Computed values

Q: What does ωB97M-V//r2SCAN+rVV10 give for the reaction PH2(tBu) → C4H10P* + H* (by P-H scission, with the H going to the surface's O; PH2(tBu) = (tert-butyl)phosphine) on amorphous HfO2 with 6.7 OH/nm² (1.19 nm² supercell) (remark: not checked against measurements; one patch of a glass that a learned potential made; other bonds change too)?
A: The energy of the adsorbed products relative to the separated reactants, with surface annealing is -0.21 eV.

Q: What does ωB97M-V/C-PCM//B3LYP-D4 give for Si nitride Si-N bond cleavage by OH⁻ (Si(NH2)2(OH)-N(SiH3)2 cluster, aqueous phase) (extra explicit waters: 3, etchant: 1 M, mechanism: associative) (remark: this method missed its lab check)?
A: The relative Gibbs energy of the pre-reactive complex (25 °C, separated reactants as zero) is -3.0 kJ/mol, the Gibbs energy of activation Δ‡G for TS1 measured from the isolated reactants (formation of the Si-O bond, 25 °C) is 50.6 kJ/mol, the Gibbs energy of the addition intermediate at 25 °C measured from the isolated reactants is 23.0 kJ/mol, the Gibbs free energy of TS2 (Si–N bond cleavage) relative to the separated reactants at 25 °C is 56.2 kJ/mol and the relative Gibbs energy of the post-reaction complex (25 °C, separated reactants as zero) is -21.4 kJ/mol.

Task: estimate the r2SCAN-D4//ωB97X-D3(BJ) result for electron-impact ion-pair formation from gas-phase La(NH2)3 yielding La(NH2)2⁺ and NH2⁻ (remark: not checked against measurements).
Answer: thermochemical onset at 0 K 8.11 eV

Task: estimate the B2GP-PLYP-D3(BJ)//ωB97X-D3(BJ) result for the gas-phase dissociative electron attachment e⁻ + isoprene → CH2CHC(CH2)2 + H⁻ (parent molecule: 2-methyl-1,3-butadiene) (remark: not checked against measurements; spin-contaminated).
Answer: thermochemical onset at 0 K 3.30 eV

Task: estimate the rev-vdW-DF2 result for the reaction between adsorbed cyclo[C(C(CH2)2)CH(O)CHC(C)CHCH] and adsorbed O that yields adsorbed cyclo[C(C(CH)(CH2))CH(O)CHC(C)CHCH] and OH on Ru(0001) (remark: not checked against measurements).
Answer: energy of reaction with all species adsorbed separately 0.98 eV

Task: estimate the DD-PBE0 result for an O vacancy in amorphous InGaZnO4 of low density (5.24 g/cm³) (168-atom sample no. 7) (remark: a learned potential made the glass; not checked against measurements).
Answer: (+2/0) charge transition level below the conduction band minimum, between the most stable site of each charge state 0.62 eV

Q: What does ωB97M-V/SMD//B3LYP-D4 with no outer waters give for [Sn(C6H4O2)(OH)2(H2O)2] in aqueous solution (octahedral, singlet, ligand bound by 2 phenolic O; ligand, in any protonation state: catecholate)?
A: The energy of the highest occupied molecular orbital is -7.808 eV, the E(LUMO) (may correspond to a diffuse state) is 0.256 eV, the implicit-solvent free energy of solvation is -152.3 kJ/mol and the molecular electric dipole moment is 6.00 D.

Task: estimate the r2SCAN-D4//ωB97X-D3(BJ) result for SbBr⁺ formation from gas-phase SbClBr (e⁻ + SbClBr → SbBr⁺ + Cl + 2e⁻) (remark: not checked against measurements).
Answer: thermochemical onset at 0 K 11.54 eV

Task: estimate the r²SCAN result for Zn+Hf co-substituted AlN in the zinc blende structure (cation site fractions: Zn 16.7%, Hf 16.7%) (unstressed, disorder represented by a single Al32Zn8Hf8N48 quasirandom cell) (remark: not checked against measurements).
Answer: total energy relative to the wurtzite structure 32.3 meV per formula unit

Task: estimate the ωB97M-V//ωB97X-D3(BJ) result for electron ionization of gaseous Mo(CO)3(PH3) with neutral loss of Mo(CO)3 to leave PH3⁺ and 2 free electrons (remark: not checked against measurements).
Answer: thermochemical onset at 0 K 11.06 eV

Q: What does r2SCAN+rVV10 give for polar orthorhombic Hf0.5Zr0.5O2 (space group 29) with cation-site La at 6.25% and compensating O vacancies on 1.56% of the O sublattice (stress-free, single Hf15Zr15La2O63 special quasirandom structure, collective polarization reversal through the nonpolar tetragonal intermediate) (remark: the tetragonal structure is distorted)?
A: The transition-state cell volume normalized per cation site is 34.30 Å³ and the calculated Eg (at the transition state) is 4.39 eV.

Q: What does ωB97X-D3(BJ) give for gaseous Ru(EtCp)Me(CO)⁻ (doublet, anion of: carbonyl(ethylcyclopentadienyl)(methyl)ruthenium)?
A: The Hirshfeld-partitioned spin population of the methyl fragment is 0.04 and the Hirshfeld spin density on the CO ligand is 0.06.

Q: What does transition-state theory on ωB97M-V//PBE0-D3(BJ) give for the gas-phase reaction HfCl3(OEt) → HfHCl3 + MeCHO (remark: not checked against measurements; the saddle lies below the separated products)?
A: The log10(k∞/s⁻¹) at 200 °C is -10.5, the log10(k∞/s⁻¹) at 300 °C is -6.0 and the log10(k∞/s⁻¹) at 400 °C is -3.1.

Task: estimate the r2SCAN with semicore states result for a Zn atom (bonded to 5 O at 1.97 to 2.09 Å) in amorphous In-Ga-Zn oxide (In:Ga:Zn = 2:1:1) (defect-free, quenched sample 4) (remark: such values missed their lab check; a learned potential made the glass).
Answer: C_Q(⁶⁷Zn) 21.9 MHz

Task: estimate the transition-state theory on ωB97M-V//r2SCAN+rVV10 result for GeCl4 adsorbed on amorphous Si2N2O with 1.7 NH2, 3.4 OH and 3.4 NH per nm² (1.18 nm² cell) (remark: not checked against measurements; includes a surface proton's move; one patch of a glass that a learned potential made; the slab has a lower form).
Answer: Ea(molecular desorption, 250 °C) in the Arrhenius rate law 0.55 eV, log10[k_des,mol (s⁻¹)] at 150 °C 11.0, log10[k_des,mol (s⁻¹)] at 250 °C 12.3 and log10[k_des,mol (s⁻¹)] at 350 °C 13.1

Q: What does r²SCAN give for a defect pair of a C-on-Si substitution and a N vacancy (C_Si–V_N) in β-N4Si3 (charge +3, Cs symmetry, local vibrational mode: the 2nd highest of 2)?
A: The fractional contribution of the defect's carbon atom to the kinetic energy of the mode is 0.61, the mode kinetic energy fraction on N at 1.40 Å from the defect C atom (higher value of 2 such neighbors) is 0.11, the KE(N)/KE(mode) for N at 1.40 Å from defect C (lower ratio of 2 such atoms) is 0.10, the modal KE fraction (N neighbour, 1.38 Å from defect C) is 0.04 and the angle between the c axis and the displacement of the defect C atom is 1 degrees.

Q: What does transition-state theory on rev-vdW-DF2//r2SCAN+rVV10 give for the reaction O-[C5H13O2Si]* + Hf(OtBu)4 → O-Hf(OtBu)3* + [C5H13O2Si]OtBu (Hf(OtBu)4 = tetrakis(tert-butoxo)hafnium) at a full inhibitor layer of trimethoxy(propyl)silane (bound by Si(nPr)(OMe)3 + H* → SiC5H13O2* + CH4O; 2.8 per nm²) on amorphous SiO2 with 4.1 OH per nm² (1.45 nm² cell, gas at 10 Pa) (remark: not checked against measurements; from a constrained structure, not a true saddle; one patch of a glass that a learned potential made; the slab has a lower form; with estimated vibrations)?
A: The lg(k/s⁻¹) for the reaction starting from the adsorbed state, 250 °C is -45.4.

Task: estimate the r2SCAN ΔSCF on r2SCAN+rVV10 geometries result for an F atom (bonded to Zr of the surface) of reacted XeF2 (split into Xe (on Zr) and 2 × F (on Zr)) on bare m-ZrO2(-111) surface (θ = 0.75 nm⁻²) (remark: not checked against measurements; other products may be lower).
Answer: F 1s CLS vs. Xe-bonded F in gas-phase XeF2 -2.67 eV, F 1s initial-state shift vs. Xe-bound F in XeF2(g) -1.58 eV and final-state relaxation contribution to the F 1s chemical shift from fluorine bonded to xenon in the free XeF2 molecule -1.09 eV

Q: What does rev-vdW-DF2 give for cyclo[CCHCHCHCH] adsorbed on Ru/Si-terminated CsCl-type RuSi(110)?
A: The q_Bader(ads) is -1.02 e, the ΔΦ upon adsorption (1 adsorbate per 0.97 nm²) is -0.33 eV and the highest adsorbate normal-mode frequency (harmonic approximation) is 3126 cm⁻¹.

Q: What does r2SCAN+rVV10 give for (3-dimethylaminopropyl)dimethylindium adsorbed on hydroxylated wurtzite ZnO(0001), with 5.6 bridging OH per nm² (coverage 0.92 per nm², intact) (remark: partly dissociated, with a bond stretched by over 18%; the slab has an unscreened polarization field; a bond of the surface opens)?
A: The min. d(In–O), adsorbate In to surface O is 2.20 angstrom, the min. d(N–Zn), adsorbate N to surface Zn is 2.14 angstrom, the maximum change in In–N bond length upon adsorption is 2.430 angstrom and the maximum change in In–C bond length upon adsorption is 0.022 angstrom.

Task: estimate the r²SCAN result for an O atom (bonded to 3 Hf at 2.00 to 2.14 Å; 3.1 Å into the monoclinic HfO2(001) from the electrode's outer plane) in a stack of monoclinic HfO2(001) sandwiched between TiN(111) electrodes (remark: one small model of the interface).
Answer: ground-state net Bader charge on the oxygen atom -1.35 e and on-site electron population difference, core-hole state minus ground state, in bands within ~1 eV of EF -0.01

Q: What does optB88-vdW//rev-vdW-DF2 give for the dissociation of adsorbed CH3NC(CH2)NCH3 into adsorbed CH3NCNCH3 and CH2 on the Si-terminated CoSi2(111) surface precovered with 16.1 silicon atoms per nm² (surface cell area 1.12 nm²) (remark: the same calculation in rev-vdW-DF2 missed its lab check on clean surfaces' barriers; the barrier may be too high, as the path starts above the reactants' lowest state; the surface itself rearranges)?
A: The activation energy from the adsorbed reactant is 1.89 eV and the reverse reaction barrier with respect to separately adsorbed products is 0.78 eV.

Q: What does HSE06 on r2SCAN geometries give for an In atom (neighbours O at 2.08, 2.09, 2.13, 2.14, 2.33 and 2.64 Å; nearest metal Ga at 3.02 Å; 4.97 Å from the defect) at an O vacancy (charge +1; the missing O was bonded to 1 In and 2 Zn; nearest metals Zn at 1.6 Å, In at 2.0 Å, Zn at 2.5 Å, Zn at 3.3 Å and Zn at 3.4 Å) in a-InGaZnO (In:Ga:Zn = 2:1:3) (remark: a learned potential made the glass; the structure isn't a minimum in HSE06; it may ionize in a larger cell; this form is never the stable one in HSE06)?
A: The local s spin magnetization inside the PAW sphere is 0.003 electrons, the α minus β p-electron population in the atom's PAW sphere is 0.001 electrons and the l = 2 spin population in the atom's PAW augmentation sphere is 0.001 electrons.

Q: What does r²SCAN give for wurtzite AlN alloyed with Sc at 16.7% of the cation sites (film orientation (0001), +1% biaxial strain, Al40Sc8N48 simulation cell, one quasi-random structure) (remark: the same calculation in r2SCAN+rVV10 missed its lab check)?
A: The optical dielectric constant normal to the c-axis is 4.60 and the extraordinary component of the high-frequency dielectric tensor, E ∥ c is 4.81.